DFT results

| crystal | space group | case | functional | remark | result |
|---|---|---|---|---|---|
| monoclinic Cu2CdGeTe4 | C2 | substitutional phosphorus on the tellurium site (site 1 of 2), biaxial ε∥ = +0.75% on (110), doping level 1/20 | PBE+rVV10L | - | theoretical HOMO-LUMO gap 0.000 eV |
| trigonal InAlSbAs | P3m1 | substitutional zinc on the indium site (next to 3 As and 1 Sb), 1 out of 9 | r2SCAN | - | theoretical HOMO-LUMO gap 0.000 eV |
| trigonal ordered Cd0.5Hg0.5Te | P3m1 | - | PBE | - | theoretical HOMO-LUMO gap 0.000 eV |
| rhombohedral InGaAsBi | R3m | - | HSE06 | - | theoretical HOMO-LUMO gap 0.000 eV |
| tetragonal ordered CdS0.5Se0.5 | P4/mmm | neutral sulfur on the selenium site, cell size N_atoms = 32 | r2SCAN+rVV10 | - | theoretical HOMO-LUMO gap 0.138 eV |
| tetragonal MgCu2GeTe4 | I-4 | neutral lithium interstitial defect, cell size N_atoms = 32 | r2SCAN+D3(BJ) | - | theoretical HOMO-LUMO gap 0.000 eV |
| orthorhombic W3MoSe4Te4 | Pmm2 | substitutional bismuth on the tellurium site (next to 1 Mo and 2 W), 25% Bi doping | r2SCAN0 | - | theoretical HOMO-LUMO gap 0.000 eV |
| tetragonal indium monotelluride | I4/mcm | biaxially strained by +1% in the (001) plane | LAK | doubtful: it relaxed to a cell whose proportions differ from the given one's by over 8% | theoretical HOMO-LUMO gap 0.000 eV |
| monoclinic In4GaP3As2 | Cm | - | PBE | - | theoretical HOMO-LUMO gap 0.056 eV |
| γ-InSe | R3m | Pb substituting for In (site 2 of 2), 1 in 14 | PBE+D3(BJ) | - | theoretical HOMO-LUMO gap 0.000 eV |
| trigonal CdMn3Se4 (cadmium manganese selenide) | P3m1 | substitutional bismuth on the selenium site (site 4 of 4), +2.4% equibiaxial strain parallel to (0001), Bi doping level 6.25% | PBEsol0 | - | theoretical HOMO-LUMO gap 0.000 eV; cell spin magnetic moment 59 Bohr magnetons; largest on-site spin moment 4.545 Bohr magnetons |
| trigonal SnGe11 (tin germanide) | P3m1 | substitutional phosphorus on the germanium site (site 10 of 11), 1 out of 44 | PBE | - | theoretical HOMO-LUMO gap 0.000 eV |
| orthorhombic ordered Cd0.25Hg0.75Te | Pmm2 | - | LDA | - | theoretical HOMO-LUMO gap 0.000 eV |
| monoclinic Cd5ZnSSe5 | Cm | substitutional gold on the cadmium site (site 1 of 5), 20% Au doping | RPBE | - | theoretical HOMO-LUMO gap 0.000 eV |
| monoclinic ordered Ge0.4Si0.6 | C2/m | neutral germanium vacancy defect (next to 3 Ge and 1 Si), cell size N_atoms = 30 | LDA | - | theoretical HOMO-LUMO gap 0.000 eV |
| monoclinic ordered Ge0.9375Si0.0625 | Pm | neutral germanium vacancy defect (site 14 of 15), cell size N_atoms = 32 | GFN1-xTB (tight binding) | - | theoretical HOMO-LUMO gap 0.000 eV |
| monoclinic K2PtS2 (potassium platinum sulfide) | C2/m | substitutional copper on the platinum site, 1 out of 7 | HSEsol | - | theoretical HOMO-LUMO gap 1.622 eV; cell spin magnetic moment 1 Bohr magnetons; largest on-site spin moment 0.402 Bohr magnetons |
| chalcopyrite copper gallium diselenide | - | substitutional zinc on the gallium site, 1 out of 8 | PBE | - | theoretical HOMO-LUMO gap 0.000 eV |
| rhombohedral Al6O (aluminum oxide) | R-3m | substitutional nitrogen on the oxygen site, 1 out of 4 | HSE06 | - | theoretical HOMO-LUMO gap 0.000 eV |
| monoclinic ordered In0.125Ga0.875Sb | Cm | close dopant pair | vdW-DF | - | theoretical HOMO-LUMO gap 0.000 eV |
| trigonal Sc2AlN3 (scandium aluminum nitride) | P-3m1 | neutral scandium on the aluminum site, cell size N_atoms = 24 | LDA | - | theoretical HOMO-LUMO gap 0.061 eV |
| indium nitride | - | substitutional carbon on the nitrogen site, 1 out of 18 | r2SCAN | doubtful: the moment doesn't fit the electron count, so bands are partly filled on this k-mesh | theoretical HOMO-LUMO gap 0.000 eV |
| monoclinic ordered Si0.5Ge0.3Sn0.2 | Cm | - | PBE | - | theoretical HOMO-LUMO gap 0.000 eV |
| triclinic Ga4Al4As3Sb5 | P1 | neutral arsenic on the aluminum site (site 1 of 4), cell size N_atoms = 32 | r2SCAN+rVV10 | - | theoretical HOMO-LUMO gap 0.000 eV |
| monoclinic In6Ga2PAs7 | Pm | substitutional silicon on the gallium site (next to 3 As and 1 P), 1 out of 4 | r2SCAN+rVV10 | - | theoretical HOMO-LUMO gap 0.000 eV |
| rhombohedral BiSbSe3 | R3m | neutral antimony vacancy defect, cell size N_atoms = 35 | PBE0 | - | theoretical HOMO-LUMO gap 0.895 eV; largest on-site spin moment 0.048 Bohr magnetons |
| tetragonal PbSn4Te5 (lead tin telluride) | I4/mmm | substitutional antimony on the tin site (site 2 of 2), 12.5% Sb doping | r2SCAN | - | theoretical HOMO-LUMO gap 0.000 eV |
| GeSi3 | Cm | As substituting for Ge (site 2 of 2), 12.5% As | WC | - | theoretical HOMO-LUMO gap 0.000 eV |
| tetragonal CZTS | I-42m | neutral tin vacancy defect, cell size N_atoms = 32 | PW91 | - | theoretical HOMO-LUMO gap 0.000 eV |
| hexagonal sodium bismuthide | P63/mmc | neutral sodium vacancy defect (9-fold site), cell size N_atoms = 24 | HSEsol | doubtful: the step to a band edge, which was taken from another method's bands, may not hold here | theoretical HOMO-LUMO gap 0.000 eV |
| tetragonal indium antimonide | I-4m2 | biaxially strained by +1.5% in the (001) plane | LDA | - | theoretical HOMO-LUMO gap 0.101 eV |
| orthorhombic In3GaPSb3 | Pmm2 | neutral antimony on the phosphorus site, cell size N_atoms = 32 | r2SCAN | - | theoretical HOMO-LUMO gap 0.000 eV |